Simulation summary

formula, symmetry, system, method, remark, E_surf [J m-2]
(001) monoclinic Cd2Ge2As3P surface, "C2, monoclinic", -, DFT-r2SCAN, -, 0.68
(011) β-Cu2V2O7 surface, "C2/c, monoclinic", -, DFT-r2SCAN, -, 0.55
NbVCo, Amm2, (011) surface, DFT-r2SCAN, -, 2.67
(102) tetragonal Mg2CdZnS4 surface, "I-42m, tetragonal", -, DFT-r2SCAN, -, 0.59
BaMnTeO6, P-31c, (10-13) surface, DFT-r2SCAN, -, 0.93
(211) cubic Pr12Ni6Ge surface, "Im-3, cubic", spin-restricted, DFT-r2SCAN, -, 0.93
(110) tetragonal Ba3LaTl4 surface, "P4/mmm, tetragonal", -, DFT-r2SCAN, -, 0.53
(110) orthorhombic InS surface, "Pnnm, orthorhombic", -, DFT-r2SCAN, perhaps lowered by a distortion, 0.48
(010) orthorhombic K2MgO2 surface, "Ibam, orthorhombic", -, DFT-r2SCAN, -, 0.46
(210) wurtzite-derived orthorhombic ZnSnN2 surface, "Pna21, orthorhombic", -, DFT-r2SCAN, -, 1.68
(10-17) rhombohedral Bi3AsTe6 surface, "R3m, rhombohedral", -, r2SCAN+D4, -, 0.35
(001) tetragonal CsYTe4 surface, "P4/nbm, tetragonal", -, r2SCAN+rVV10, -, 0.35
(101) tetragonal BiSc2O2 surface, "I4/mmm, tetragonal", -, r2SCAN+rVV10, -, 1.01
CoRu3, P63/mmc, (10-10) surface, DFT-r2SCAN, -, 2.84
(0001) hexagonal NaZn4Sb3 surface, "P63/mmc, hexagonal", -, r2SCAN+rVV10, -, 0.47
Ca3Bi4, Fdd2, (210) surface, DFT-r2SCAN, -, 0.47
(111) cubic Ti2C surface, -, -, r2SCAN+rVV10, -, 2.65
(105) tetragonal Tc2Al surface, "I4/mmm, tetragonal", -, DFT-r2SCAN, -, 2.97
Cr5Se6S2, C2/m, (31-2) surface, DFT-r2SCAN, -, 0.55
(110) monoclinic Ag2HgGeTeSe3 surface, "Cm, monoclinic", -, DFT-r2SCAN, -, 0.24
wolframite-type ScNbO4, P2/c, (11-1) surface, DFT-r2SCAN, -, 1.06
(0001) MnGeO3 ilmenite surface, -, -, DFT-r2SCAN, -, 0.79
(321) cubic TiW7 surface, "Im-3m, cubic", -, DFT-r2SCAN, -, 3.71
(130) orthorhombic CeV2O5 surface, "Pbam, orthorhombic", -, DFT-r2SCAN, -, 1.16